DFT results

MoSi2 (space group I4/mmm), antisite disorder, long-range order parameter 0.90, where 1 is ordered and 0 random, begun with parallel moments by DFT-PBEsol (remark: relaxed without spin) => approximate Mo share of the projected DOS at the Fermi level 78 %, approximate Si share of the projected DOS at the Fermi level 22 %
interstitial O in amorphous In-Ga-Zn-O with an In:Ga:Zn atomic ratio of 1:1:4, at a site where it rests at charge 0 as a peroxide ion, with O bonded to Zn at 2.00 Å, In at 2.20 Å, and O bonded to Zn at 1.97 Å, Zn at 1.99 Å, Fermi level at the conduction band minimum, against ½O2 by DFT-r2SCAN (remark: a learned potential made the glass; not checked against measurements, and a related check on crystals missed; one site in one model; includes a lasting rearrangement of the glass) => formation energy in charge state -2 -1.07 eV